Computed values

Formula  Symmetry  Case  Method  Remark  Result
Sc3TlB  R-3m  -  rev-vdW-DF2  -  density of states within about 0.4 eV of the Fermi level 1.003 states/eV per atom
Ta3Mn  P4/mmm  Zr incorporated on the Ta sublattice (Zr(Ta)) (13-fold site), 1 in 24  DFT-PBEsol  -  density of states within about 0.4 eV of the Fermi level 0.766 states/eV per atom
Cu11Sb3  Pm  Pd incorporated on the Cu sublattice (Pd(Cu)) (site 6 of 6), 1 in 22  r2SCAN+rVV10  -  density of states within about 0.4 eV of the Fermi level 0.254 states/eV per atom
YbRh2  Fd-3m  neutral Rh vacancy (V(Rh)), 24-atom cell  DFT-r2SCAN  4f moments left out  density of states within about 0.4 eV of the Fermi level 0.825 states/eV per atom; spin polarisation near the Fermi level -3.17 %; largest spin moment on one atom 0.056 μB
RhPt9Ni2  P4/mmm  -  DFT-r2SCAN  -  density of states within about 0.4 eV of the Fermi level 1.207 states/eV per atom; spin polarisation near the Fermi level -31.65 %; largest spin moment on one atom 1.057 μB
Sr5As3  P63/mcm  Zr substituting for Sr (14-fold site), 1 in 30  SOGGA  -  density of states within about 0.4 eV of the Fermi level 0.388 states/eV per atom
Zr2PtSi2  Immm  -  DFT-r2SCAN  -  density of states within about 0.4 eV of the Fermi level 0.509 states/eV per atom
ScZr2Al  P4/mmm  -  DFT-PBEsol  -  density of states within about 0.4 eV of the Fermi level 0.935 states/eV per atom; shear modulus (Hill average) 50.96 GPa; Young's modulus (Hill average) 129.2 GPa; elastic constant C11 142.5 GPa; elastic constant C12 74.39 GPa; elastic constant C13 66.35 GPa
alpha-Ti  P63/mmc  -  DFT-HSE06  -  density of states within about 0.4 eV of the Fermi level 0.720 states/eV per atom
Sr2Ru2O7  I4_1/amd  Se incorporated on the O sublattice (Se(O)) (next to 4 Sr), 1 in 28  DFT-PBEsol  doubtful  density of states within about 0.4 eV of the Fermi level 0.524 states/eV per atom; spin polarisation near the Fermi level -0.15 %; net spin moment of the cell 1.382 μB; largest spin moment on one atom 0.849 μB
PdAgF4  C2/c  -  DFT (LDA)  -  density of states within about 0.4 eV of the Fermi level 0.518 states/eV per atom
Y5Se5S2  C2/m  Te substituting for S, 1 in 6  DFT-HSE06  -  density of states within about 0.4 eV of the Fermi level 0.146 states/eV per atom